First-principles data

## t-Hf0.5Zr0.5O2 (101) slab in vacuum (P42/nmc, 5 cation layers), indices based on a 3.6 × 3.6 × 5.2 Å unit cell, alternating Hf/Zr layers, 1 extra O (peroxo) per 45 Å² on each side
r²SCAN+rVV10 results
remark: the same calculation in HSE06 missed its lab check; the k-mesh can miss a band edge
ionization energy (IE) from the bulk VBM to the mean vacuum level of the two faces: 8.25 eV

## substrate-free HfO2 film 8 cation layers thick, cut parallel to the (201) plane of the antipolar Pbca crystal, Miller indices referred to a 10.0 × 5.2 × 5.0 Å cell, clean surface
one-shot HSE06 on r²SCAN+rVV10 orbitals and geometries results
remark: not checked against measurements; the k-mesh can miss a band edge
VBM depth below the mean vacuum level of the two faces: 6.83 eV
electron affinity χ (two-surface average): 1.56 eV
computed VBM–CBM gap (counting any surface states): 5.27 eV

## m-ZrO2 (-111) slab in vacuum (P21/c, 5 cation layers), each surface carrying 3 added NH3 per 44 Å²
r²SCAN+rVV10 results
remark: the same calculation in HSE06 missed its lab check; sensitive to the arrangement of H; the k-mesh can miss a band edge
ionization energy (IE) from the bulk VBM to the mean vacuum level of the two faces: 4.62 eV

## free-standing slab model of the anatase (I41/amd) TiO2 (112) surface containing 6 cation layers, each surface carrying 1 added HF per 29 Å²
r²SCAN+rVV10 results
remark: the same calculation in HSE06 missed its lab check; sensitive to the arrangement of H; the k-mesh can miss a band edge
ionization energy (IE) from the bulk VBM to the mean vacuum level of the two faces: 8.29 eV